{"compound": "uncovered W(110) vs. NH2/NH-terminated amorphous Si3N4 (4.3 and 4.3 per nm² respectively)", "system": "initial uptake of methoxo(methyl)bis(methylcyclopentadienyl)hafnium after the inhibitor aniline (100 Pa; a full layer wherever it stays), under 10 Pa of precursor", "method": "transition-state theory on optB88-vdW//r2SCAN+rVV10 (no better than guessing on published processes)", "remark": "r2SCAN+rVV10 missed its lab check on sticking probabilities; first steps on ideal surfaces, not a film's selectivity; one patch of a glass that a learned potential made; the slab has a lower form; this approach missed its lab check on selectivity; uptake on W(110) may be too high", "log10 of the uptake rate on W(110) over that on Si3N4 (150 °C)": 4.3, "log10 of the uptake rate on W(110) over that on Si3N4 (250 °C)": 3.6, "log10 of the uptake rate on W(110) over that on Si3N4 (350 °C)": 3.2}